Compound, Space group, Case, Functional, Remark, Result
c-elemental silicon, -, "defect pair of tin at a substitutional site and zinc at a substitutional site, total magnetic moment 1 μB for q = -1 and 0 μB for q = -2", r2SCAN, -, mass-weighted atomic displacement between the relaxed -1 and -2 charge states 1.34 amu^½ Å; maximum atomic displacement between charge states -1 and -2 0.06 Å
monoclinic zirconium oxide, -, "technetium substitutional on zirconium, overall spin moment 2 μB when the defect charge is -3, 1 μB when it is -4, metastable arrangement when it is -3", HSE06, one charge is never the lowest (negative U), mass-weighted atomic displacement between the relaxed -3 and -4 charge states 8.09 amu^½ Å; maximum atomic displacement between charge states -3 and -4 0.94 Å
bixbyite indium sesquioxide, Ia-3, "defect pair of a tin substitutional on indium and the indium vacancy, at In sites with 6 O neighbors (average 2.18 Å) and 6 O neighbors (average 2.19 Å), spin moment 2 μB in the +2 charge state and 1 μB in the +1 charge state", HISS, -, mass-weighted atomic displacement between the relaxed +2 and +1 charge states 3.08 amu^½ Å; maximum atomic displacement between charge states +2 and +1 0.17 Å
low quartz (silicon(IV) oxide), -, "defect pair of a phosphorus substitutional on silicon and an interstitial hydrogen atom, overall spin moment 1 μB when the defect charge is -1, 0 μB when it is -2, metastable arrangement when it is -1", HSE06, one charge is never the lowest (negative U); the pair isn't bound at some charges, mass-weighted atomic displacement between the relaxed -1 and -2 charge states 4.02 amu^½ Å; maximum atomic displacement between charge states -1 and -2 0.40 Å
tetragonal strontium titanium oxide, -, "platinum substitutional on titanium, total magnetic moment 1 μB for q = +1 and 0 μB for q = 0", HSE06, depends on the cell's size; may include a distortion of the host itself, mass-weighted atomic displacement between the relaxed +1 and 0 charge states 1.41 amu^½ Å; maximum atomic displacement between charge states +1 and 0 0.06 Å
wurtzite zinc monoxide, -, "defect pair of a silicon substitutional on zinc and an interstitial hydrogen atom, total magnetic moment 1 μB for q = +2 and 0 μB for q = +1", HISS, one charge is never the lowest (negative U); the pair isn't bound at some charges, mass-weighted atomic displacement between the relaxed +2 and +1 charge states 2.77 amu^½ Å; maximum atomic displacement between charge states +2 and +1 0.53 Å
oxygen interstitial close to the amorphous HfO2/amorphous Al2O3 interface, -, "interface 2, 0.3 Å inside the a-Al2O3, the 0 charge state binding to 2 Al and 1 Hf, the -2 state to 2 Al and 1 Hf", HSE06, one site in one model; includes a wider rearrangement of the stack; the defect moves or rebonds away from this site; not converged with the cell's size; this method missed its lab check; includes rebonding, ΔQ between the relaxed geometries of charge states 0 and -2 23.3 amu^½ Å
carbon (C), Fd-3m, "tungsten at a substitutional site, overall spin moment 1 μB when the defect charge is -1, 0 μB when it is -2, metastable arrangement when it is -1", DD-r2SCAN, -, mass-weighted atomic displacement between the relaxed -1 and -2 charge states 1.66 amu^½ Å; maximum atomic displacement between charge states -1 and -2 0.11 Å
α-Al2O3, R-3c, "C on O's site, net spin 1 μB at charge +1 and 2 μB at charge 0", HSE06, one charge is never the lowest (negative U), mass-weighted atomic displacement between the relaxed +1 and 0 charge states 3.91 amu^½ Å; maximum atomic displacement between charge states +1 and 0 0.67 Å
zinc-blende CdTe, F-43m, "Cu on Cd's site, net spin 1 μB at charge 0 and 0 μB at charge -1", HISS, -, mass-weighted atomic displacement between the relaxed 0 and -1 charge states 3.04 amu^½ Å; maximum atomic displacement between charge states 0 and -1 0.08 Å
interstitial Si near the interface of SiO2 on Si(001) (model 3), -, "2.3 Å into amorphous SiO2 from interface 1, bonded to 2 O + 2 Si at charge +2 and to 3 Si at charge -2", HSE06, one site in one model; one charge is only metastable; includes a wider rearrangement of the stack; the defect moves or rebonds away from this site; not converged with the cell's size; its depth differs with its charge; this method missed its lab check; includes rebonding, ΔQ between the relaxed geometries of charge states +2 and 0 14.8 amu^½ Å
anatase TiO2, I41/amd, "Co on Ti's site, net spin 3 μB at charge +2 and 2 μB at charge +1, in a metastable form at charge +1", r2SCAN, the same atoms are lower as another defect; the spin is unsure, mass-weighted atomic displacement between the relaxed +2 and +1 charge states 2.60 amu^½ Å; maximum atomic displacement between charge states +2 and +1 0.22 Å